| Compound | Space group | Case | Method | True tensile stress (at 1% tensile strain) [GPa] | True tensile stress (at 2.5% tensile strain) [GPa] | True tensile stress (at 5% tensile strain) [GPa] | True tensile stress (at 7.5% tensile strain) [GPa] | True tensile stress (at 10% tensile strain) [GPa] | True tensile stress (at 12.5% tensile strain) [GPa] |
|---|---|---|---|---|---|---|---|---|---|
| InP | F-43m | ordered alloy with Ga on 1 of 8 In sites, neutral In7GaP8 cell of symmetry F-43m, in tension along [111], other stresses relaxed | DFT (r2SCAN) | 1.17 | 2.89 | 5.62 | 8.10 | 10.2 | 11.7 |